Calculated properties

| Crystal | Space group | Functional | Calculated bandgap energy [eV] |
|---|---|---|---|
| Pd₃S₄SeTe | R3, no. 146 | HSE06+D3(BJ) | 0.00 |